Computed values

gaseous BrF5 (name: bromine pentafluoride) was studied in ωB97X-D3(BJ), where its vibrational zero-point energy equals 0.346 eV, its minimum harmonic frequency ω_min equals 246 1/cm and its max. harmonic vib. freq. equals 724 1/cm.
Within ωB97X-D3(BJ), gaseous TaCl (name: tantalum monochloride) (remark: a ground state's spin is unsure) is found to have a vibrational zero-point energy of 0.025 eV and an ω_harm of 401 1/cm.